Simulation summary

[DFT-PBE] ordered Hf0.25Zr0.75Ge0.5Si1.5 (space group C2) (remark: doubtful: it includes the strain energy of another functional's geometry): enthalpy of formation = -0.53 eV/atom
[DFT-PBEsol] ordered Ge0.9Sn0.1 (space group R3m), Vac_Ge (q = 0) (site 5 of 9), periodic cell with 30 atoms: density of electronic states g(E) within roughly 0.4 eV on either side of the Fermi level = 0.232 states/eV per atom
[r²SCAN+D3(BJ)] aluminum thiophosphate (space group P-42c), Sn_Al, 1-in-4 replacement: cell spin magnetic moment = 1 μB, highest spin moment of any atom = 0.166 μB
[DFT-PBEsol] SrZrO3 (space group Pnma), (100) surface, 11.6 Å film: CBM depth below vacuum = 2.33 eV
[DFT (LDA)] ordered Sc0.5In0.5N (space group C2/m): calculated band-gap energy = 1.69 eV
[optB88-vdW] ordered InP0.5As0.5 (space group I-42d), (110) facet, slab thickness = 4.3 Å (remark: doubtful: it includes the strain energy of another functional's geometry): E_surf = 0.58 J m⁻²
[DFT-r2SCAN] Sb2S3 (space group R-3m), sheet, 2 layers: VBM depth below vacuum = 5.68 eV
[DFT-PBEsol] PbSi2Ge3 (space group P3m1), Ge_Pb (q = 0), supercell size: 24 atoms, reference: pure elements (remark: doubtful: it includes the strain energy of another functional's geometry): energy of formation = -0.81 eV
[DFT-PBEsol] cubic diamond (carbon): incompressibility = 452 GPa; vs observed: bulk modulus = 442 GPa (cubic, 298 K)
[PET-OMat-S+D3(BJ) (machine-learned potential)] HfSSe (space group Cm), sheet, 2L: cleaving energy = 0.42 J m⁻²
[PET-MAD-S 1.6 (machine-learned potential)] AgAl (space group R-3m): enthalpy of formation = -0.03 eV/atom
[DFT-PBEsol] WC-type molybdenum mononitride, (11-20) facet, slab thickness = 7.2 Å: vacuum work function = 4.25 eV; vs observed: MoN (phase not stated): work function = 5.33 eV (capacitor top electrode material)
[HSEsol] ordered Rb0.5K0.5H (space group R-3m), Ba_K, 1-in-7 replacement (remark: doubtful): cell spin magnetic moment = 1 μB
[PBE+D3(BJ)] ordered Ge0.5Si2.5N4 (space group Pm), O_N (site 3 of 8), 1-in-16 replacement: highest spin moment of any atom = 0.385 μB
[PBE+D3(BJ)] CdO (space group F-43m), neutral O vacancy, 32-atom cell, O-rich (remark: doubtful: it includes the strain energy of another functional's geometry): energy of formation = 2.08 eV
[DFT-PBEsol] TiGaSb (space group Fdd2), (100) facet, slab thickness = 5.3 Å: mean nearest-neighbour distance = 2.597 angstrom, distance between the top and bottom atomic planes of the slab = 3.620 angstrom, shortest interatomic contact = 2.574 angstrom
[DFT-r2SCAN] indium germanate (space group Fd-3m), Bi_Ge, 1-in-8 replacement: a-axis length = 9.872 angstrom, mean distance between the dopant and its 6 nearest neighbours = 2.204 angstrom, atomic volume change ΔΩ/Ω0 = 4.095 %
[DFT (LDA)] lead selenide (space group Cmcm), sheet, 2L: VBM depth below vacuum = 4.75 eV
[HSE06@PBE] InGaO3 (space group R-3), (0001) facet, slab thickness = 9.3 Å: VBM depth below vacuum = 7.53 eV
[DFT-PBEsol] MoAsBr, S substituting for Br in a sheet, 1 in 12: a-axis length = 3.248 angstrom, vertical distance between the top and bottom atoms = 3.594 angstrom, mean distance between the dopant and its 3 nearest neighbours = 2.351 angstrom, areal strain based on area per atom = 0.386 %
[PET-OMat-S (machine-learned potential)] YAlO3 (space group R-3c), (11-20) surface, 5.3 Å film: E_surf = 1.11 J m⁻²
[DFT-PBEsol] MnFe, (101) film, approx. thickness: 8 Å, orientation: {111} (parent cubic basis), substitution: Pd for outermost Mn (remark: doubtful): spin polarization near the Fermi level = -14.61 %, highest spin moment of any atom = 1.977 μB
[PET-MAD-S 1.6 (machine-learned potential)] ZrNb3C4 (space group R-3m), Hf_Nb (site 2 of 2), 1-in-12 replacement: substitution energy E_sub = -0.96 eV
[DFT-PBEsol] TiNbRu2, (110) film, thickness ≈ 9 Å, Pt substituted for the outermost Ru: vacuum work function = 4.29 eV
[HSE06@PBE] magnesium metasilicate (space group C2/m): calculated band-gap energy = 6.50 eV; vs observed: MgSiO3 (enstatite, Pbca): band gap = 8.8 eV (300 K, normal-incidence specular reflectance)
[DFT-PBEsol] B20 AuBe, (001) facet, slab thickness = 4.7 Å: E_surf = 1.23 J m⁻²
[DFT-PBE] W6Mo (space group C2/m), (110) facet, slab thickness = 13.0 Å: vacuum work function = 4.59 eV
[PET-OMat-S+D3(BJ) (machine-learned potential)] Cs2Rb2WSeO6 (space group P3): modulus of rigidity (Hill average) = 6.68 GPa, Young's modulus E in the Hill approximation = 18.06 GPa, C11 = 35.74 GPa, C12 = 16.93 GPa, C13 = 13.25 GPa, C33 = 27.10 GPa
[DFT-PBE] ordered NiGe0.5Si0.5 (space group Pmm2), (110) facet, slab thickness = 9.1 Å: mean nearest-neighbour distance = 2.347 angstrom, distance between the top and bottom atomic planes of the slab = 7.257 angstrom, shortest interatomic contact = 2.286 angstrom
[DFT-PBEsol] Pb4SnSe5 (space group I4/mmm), (100) facet, slab thickness = 8.6 Å: mean nearest-neighbour distance = 2.838 angstrom, distance between the top and bottom atomic planes of the slab = 6.440 angstrom, shortest interatomic contact = 2.787 angstrom
[DFT-PBEsol] GaAl2P2As (space group Imm2), (010) surface, 11.8 Å film: calculated band-gap energy = 0.99 eV
[PBE+D3(BJ)] In2GaS4 (space group P3m1): calculated band-gap energy = 0.00 eV